Au$_{3}$GaMg$_{4}$ (space group P4/mmm) by r²SCAN -> width of hyperbolic range 0.00 eV, mean interband ε2 from 800 to 2500 nm 40
In$_{2}$ScSr (space group P4/mmm) by r²SCAN -> width of hyperbolic range 0.00 eV, mean interband ε2 from 800 to 2500 nm 22
Ag$_{5}$La$_{6}$Sn (space group Immm) by r²SCAN -> width of hyperbolic range 0.00 eV, mean interband ε2 from 800 to 2500 nm 34
Cu$_{9}$GaZn$_{2}$ (space group P4/mmm) by r²SCAN -> width of hyperbolic range 0.00 eV, mean interband ε2 from 800 to 2500 nm 15
Ir$_{3}$Mg$_{2}$P (space group R$\bar{3}$m) by r²SCAN -> width of hyperbolic range 0.00 eV, mean interband ε2 from 800 to 2500 nm 46
La3Pd4Zn4 (space group Immm) by r²SCAN -> width of hyperbolic range 0.00 eV, mean interband ε2 from 800 to 2500 nm 46
IrNi$_{5}$Zn$_{4}$ (space group P4/mmm) by r²SCAN -> width of hyperbolic range 0.00 eV, mean interband ε2 from 800 to 2500 nm 45
Ga$_{3}$Ir$_{2}$Mg (space group Cmmm) by r²SCAN -> width of hyperbolic range 0.00 eV, mean interband ε2 from 800 to 2500 nm 14